Crystal & Space group & System & Functional & Remark & Result \\
\hline
D0c Pt$_{3}$Al & - & cell and coordinates from the r²SCAN meta-GGA & r²SCAN & the lattice has imaginary phonons at 295 K in one or more functionals & ρ₀λ product along a (constant mean free path approximation) 11.7 ×10⁻¹⁶ Ω m²; ρ₀λ product along c (constant mean free path approximation) 15.4 ×10⁻¹⁶ Ω m²; resistivity scaling figure of merit ρλ (constant-λ approximation, from orientation-averaged σ) 12.7 ×10⁻¹⁶ Ω m² \\
the gas-phase ligand exchange RhCl3 + Zn(C2H5)2 → Rh(C2H5)Cl2 + Zn(C2H5)Cl & - & - & ωB97M-V//ωB97X-D3(BJ) & - & κ$_{Eck}$ at 100 °C for the highest-lying TS 1; κ$_{Eck}$ at 200 °C for the highest-lying TS 1; κ$_{Eck}$ at 300 °C for the highest-lying TS 1; κ$_{Eck}$ at 400 °C for the highest-lying TS 1 \\
1,3-cyclohexadiene dissociation (C6H8* → cyclo-CH$_{2}$CHCHCHCHCH* + H*) on W(110) & - & chd: 1,3-cyclohexadiene & RPBE//rev-vdW-DF2 & - & E$_{a}$ from the adsorbed reactant 0.22 eV; transition-state energy relative to the gas-phase reactant -0.91 eV \\
HfN & Fm$\bar{3}$m & silver dopant on a nitrogen site, chemical-potential range limited by precipitation of the pure elements or by vacancies forming spontaneously, without other compounds as competing phases & RPBE on r2SCAN geometries & not checked against measurements & dissolution energy of Ag from bulk Ag (Hf-rich) 5.40 eV; dissolution energy of Ag from bulk Ag (N-rich) 6.17 eV \\
cyclo[CH(SiH)CHCHCHCH](ads) → cyclo[CH(Si)CHCHCHCH](ads) + H(ads) on the Ni-terminated (100) surface of δ-Ni$_{2}$Si, indexed with b < a < c & - & - & rev-vdW-DF2 & - & d(Si–H) at the transition state for the bond being cleaved 2.21 Å; TS imaginary mode frequency with a frozen slab (absolute value) 399 cm⁻¹; net adsorbate charge at the transition state from Bader analysis 0.02 e; ΔE$_{ZPE}$‡ for the forward reaction -0.05 eV \\
o-HfO$_{2}$:Ce (Pca2₁, 12.5% of cations) with the dopants filling successive neighbouring cation planes stacked along [100] & - & σ = 0, Hf$_{28}$Ce$_{4}$O$_{64}$ supercell & r²SCAN & - & lattice parameter a 5.293 Å; b lattice parameter 5.086 Å; c-axis lattice parameter 5.110 Å \\
gaseous MoO2(NH2) & - & name: amidodioxomolybdenum & B2GP-PLYP-D3(BJ)//ωB97X-D3(BJ) & not checked against measurements & vertical IP 8.49 eV; adiabatic IP 8.26 eV; vertical electron affinity 1.31 eV; adiabatic electron affinity (EA_a) 1.53 eV; vertical detachment energy of the anion 1.53 eV \\
CrCl + Cl⁺ + 2e⁻ channel in the electron ionization of gas-phase CrCl$_{2}$ & - & - & CCSD(T)//ωB97X-D3(BJ) & not checked against measurements & E$_{th}$ (thermochemical, 0 K) 16.83 eV \\